First-principles data

Within PET-MAD-S 1.6 (machine-learned potential), Rb2VSeCl5 (space group I4mm) is found to have a lowest optical phonon at the zone centre (negative if imaginary) of 46.99 cm⁻¹.
Within HSE06, Zr2GeAs3 (space group P-4m2) is found to have a lowest optical phonon at the zone centre (negative if imaginary) of 56.18 cm⁻¹.
Within PET-OMat-S (machine-learned potential), chromium diarsenide (space group Pnnm) (remark: not the ground state) is found to have a lowest optical phonon at the zone centre (negative if imaginary) of 87.42 cm⁻¹.
Sr3Ta2HfO9 (space group P-3m1) was studied in HSE06, where its lowest optical phonon at the zone centre (negative if imaginary) equals 79.51 cm⁻¹.
WPb3S4Se4 (space group R3m) was studied in SevenNet-l3i5 (machine-learned potential) (remark: doubtful: it relaxed to a cell whose proportions differ from the given one's by over 8%), where its lowest optical phonon at the zone centre (negative if imaginary) equals -49.10 cm⁻¹.
Within vdW-DF3-opt2, carbon dioxide (space group Pbcn) is found to have a lowest optical phonon at the zone centre (negative if imaginary) of -34.98 cm⁻¹.
SmAgAuGa2 (space group P4/nmm) was studied in SevenNet-0 (machine-learned potential), where its lowest optical phonon at the zone centre (negative if imaginary) equals 13.45 cm⁻¹.
ordered Zn0.8Cd0.2S0.8Te0.2 (space group I4/m) was studied in SevenNet-l3i5 (machine-learned potential), where its lowest optical phonon at the zone centre (negative if imaginary) equals -153.1 cm⁻¹.
Within r2SCAN, Hg3SeTe2 (space group I-4m2) is found to have a lowest optical phonon at the zone centre (negative if imaginary) of 15.22 cm⁻¹.
Within PET-OMAD-S (machine-learned potential), Ga5Al3P8 (space group R3m) is found to have a lowest optical phonon at the zone centre (negative if imaginary) of 39.12 cm⁻¹.
Within r2SCAN+D3(BJ), C15H10O2 (space group P-1) is found to have a lowest optical phonon at the zone centre (negative if imaginary) of 37.07 cm⁻¹.
InMoIr2 (space group P4/mmm) was studied in PET-MAD-S 1.6 (machine-learned potential), where its lowest optical phonon at the zone centre (negative if imaginary) equals 97.00 cm⁻¹.